[r2SCAN+rVV10] Pt_6 adsorbed on pristine rutile TiO2(110), lowest-energy structure lying parallel to the surface (remark: depends on the slab's thickness): shortest Pt-Pt distance within the cluster = 2.38 Å, shortest distance to a surface O atom = 2.19 Å, net Bader charge on the cluster = 0.49 e, net Hirshfeld spin moment on the cluster = 0.0 μB, adhesion energy against the free cluster frozen in this shape (positive if bound) = 6.85 eV